Calculated properties

Calculations on a (10-11)-oriented surface of RhB in P6₃/mmc with r²SCAN yield a work function φ of 5.2 eV.

With r²SCAN, we obtain for CsAuAl₂Te₄ in C2/c a ΔHf of -0.6 eV atom⁻¹.

Calculations on alpha-Zn₃P₂ (carriers: both) with HSE06 yield a HSE06 electron effective mass along the lightest direction of 0.21 m_e, an effective mass m* of electrons along the axis of largest mass from the HSE06 hybrid functional of 0.28 m_e, an electron density-of-states effective mass (HSE06) of 0.22 m_e, an assured electron DOS mass mde calculated with the HSE06 hybrid functional of 0.22 m_e, an electron Fermi-surface complexity factor calculated with the HSE06 hybrid functional of 0.9 and an assured Fermi surface complexity factor for electrons from HSE06 of 0.9.

With HSE06, we obtain for Cu₂Pt₂O₃ in I4₁/amd (temperature: 300) a largest eigenvalue of the κl tensor at room temperature (HSE06 + BTE) of 32.26 W m⁻¹ K⁻¹, a directionally averaged lattice thermal conductivity κL of the isotopically pure crystal at room temperature from the HSE06 phonon BTE of 31.63 W m⁻¹ K⁻¹, a fractional four-phonon scattering rate Γ4/Γ_tot of heat-carrying phonons at room temperature from the HSE06 Boltzmann transport equation (BTE) of 16.3 %, a mean free path above which phonons carry half of the heat at room temperature (Boltzmann transport, HSE06) of 124.0 nm, a lattice thermal conductivity along the a axis at room temperature from the Boltzmann transport equation with HSE06 of 32.26 W m⁻¹ K⁻¹ and a κL along b at room temperature (BTE, HSE06) of 32.26 W m⁻¹ K⁻¹.

With r2SCAN, with independent particles, we obtain for RuBe₄Si in F-43m a thin-film extinction coefficient (k) at λ = 365 nm of 2.19 and a thin-film refractive index (n) at λ = 365 nm of 3.91.

Calculations on NaYTiNbO₆ in P2₁ with r2SCAN+rVV10 yield a B0 of 177 GPa.

Calculations on Cd₂Si₃Se₄S₄ in P-4 with r²SCAN yield a ΔHf of -0.7 eV atom⁻¹.

Calculations on Al2CTe in Pna21 with r2SCANh yield a magnetic moment per atom of 0.0 μB/atom.

Calculations on MoTe₃O₉ in P31c with r2SCAN+rVV10, quasi-harmonic to first order yield a thermal expansion coefficient along the c axis at room temperature calculated with r2SCAN of 15.2 ×10⁻⁶ K⁻¹.

With r²SCAN, we obtain for the (110) surface of Sc3C4 in P4/mmm a work function φ of 2.9 eV.

Calculations on Tl₂Ba₂Bi₂Mg₁₁F₃₄ in P-1 (temperature: 300) with Boltzmann equation in PET-MAD, on a structure that the potential relaxed and DFT didn't yield a coherence fraction κC/κL at room temperature (MLIP, BTE) of 60.96 %, a Γ_4ph/Γ_total of heat-carrying modes (300 K, BTE, ML potential) of 10.8 %, a phonon mean free path at which the normalized cumulative κL reaches 0.5 (BTE with an MLFF, T = 300 K) of 4.0 nm, a phonon thermal conductivity along a at room temperature from the BTE with MLIP force constants of 1.12 W m⁻¹ K⁻¹, a lattice thermal conductivity along the b axis at room temperature from the Boltzmann transport equation with a machine-learning potential of 1.15 W m⁻¹ K⁻¹ and a κL along c at room temperature (MLIP-BTE) of 1.09 W m⁻¹ K⁻¹.

With r²SCAN, we obtain for a (110)-oriented surface of Rb₂ZnSiTe₄ in I-42m a surface energy γ of 0.2 J m⁻².